Compound, Space group, Case, Theory, Remark, Result
HfSSe, -, "neutral Se vacancy (V(Se)) in a sheet, 36-atom cell", DFT-HSE06, "doubtful: the step to a band edge, which was taken from another method's bands, may not hold here", electron affinity (EA) 4.66 eV
Ta2Se5, "Pmmn, No. 59", -, r2SCAN+rVV10, -, orientationally averaged effective hole mass (harmonic average) 0.862 m₀